DFT results

Task: estimate the r2SCAN+rVV10 result for V2TiHfO8 in Cmmm.
Answer: DOS near EF (about ±0.4 eV) 0.187 states/eV per atom, near-EF spin polarization 98.23 % and largest atomic spin magnetic moment 0.882 μ_B

Q: What does GAM give for BiCuAgSr2As in Cm?
A: The DOS near EF (about ±0.4 eV) is 0.157 states/eV per atom.

Task: estimate the r2SCAN result for Ti2CGe in R-3m.
Answer: DOS near EF (about ±0.4 eV) 0.515 states/eV per atom

Task: estimate the vdW-DF3-opt1 result for P substituting for N in Hf6N2O in P-31m (1 in 6).
Answer: DOS near EF (about ±0.4 eV) 0.635 states/eV per atom

Task: estimate the MS0 result for V substituting for Mo (site 4 of 5) in Ta2WMo5N8 in P3m1 (20% V).
Answer: DOS near EF (about ±0.4 eV) 0.326 states/eV per atom

Q: What does r2SCAN+SOC give for Mo5Hf5Ge6 in P321?
A: The DOS near EF (about ±0.4 eV) is 0.609 states/eV per atom.

Task: estimate the r2SCAN result for a neutral Cu vacancy defect (site 2 of 3) in Cu4Sr2GeP3 in P-4m2 (40 atoms per supercell).
Answer: DOS near EF (about ±0.4 eV) 0.320 states/eV per atom

Q: What does optPBE-vdW give for neutral antisite Ni on the Sn sublattice in SnNiFeO4 in Imma (28 atoms per supercell)?
A: The DOS near EF (about ±0.4 eV) is 0.377 states/eV per atom, the near-EF spin polarization is -79.75 % and the largest atomic spin magnetic moment is 3.653 μ_B.

Q: What does BEEF-vdW give for Mg substituting for Ti (12-fold site) in Ti6CuGa2 in P-62m (1 in 18)?
A: The DOS near EF (about ±0.4 eV) is 1.142 states/eV per atom.

Task: estimate the AM05 result for ZnAgPdBa in R3m.
Answer: DOS near EF (about ±0.4 eV) 0.400 states/eV per atom

Q: What does PBEsol give for Co-site Al in CoNbZrSi2 in I-4m2 (on 1 of 5 sublattice sites)?
A: The DOS near EF (about ±0.4 eV) is 0.801 states/eV per atom, the near-EF spin polarization is -4.52 %, the total spin magnetic moment of the cell is 6.044 μ_B and the largest atomic spin magnetic moment is 1.001 μ_B.

Task: estimate the r2SCAN+SOC result for PbAl7Ir4Ta4 in I4/mmm (middle impurity pair).
Answer: DOS near EF (about ±0.4 eV) 0.324 states/eV per atom

Q: What does HISS give for a neutral Pt vacancy defect in Pt2La2Ca in P4/mbm (30 atoms per supercell)?
A: The DOS near EF (about ±0.4 eV) is 0.678 states/eV per atom.

Q: What does PBEsol give for Al-site Si (next to 6 Al and 4 Ni) in Al7Ni5Ca in C2 (on 1 of 14 sublattice sites)?
A: The DOS near EF (about ±0.4 eV) is 0.463 states/eV per atom.

Q: What does TM give for Ga-site In in L12 GaFe3 (on 1 of 8 sublattice sites)?
A: The DOS near EF (about ±0.4 eV) is 0.564 states/eV per atom, the near-EF spin polarization is -34.51 %, the total spin magnetic moment of the cell is 56.33 μ_B and the largest atomic spin magnetic moment is 2.409 μ_B.

Task: estimate the r2SCAN result for neutral interstitial B in In3Rh2Ti3 in P-62m (24 atoms per supercell).
Answer: DOS near EF (about ±0.4 eV) 0.624 states/eV per atom